Calculated properties

Co₉Ni₂Ir (P6̄2m, hexagonal) / GGA-PBEsol / ΔH_mix relative to Co₃Ni (P6̄m2) and Co₃Ir (P6̄m2) -17.39 meV atom⁻¹ / Poisson's ratio (Voigt–Reuss–Hill average) 0.298 / longitudinal wave speed c_L in a polycrystal 6.101 km s⁻¹ / isotropic aggregate V_S 3.271 km s⁻¹ / elastic-constant Debye temperature T_D 492.5 K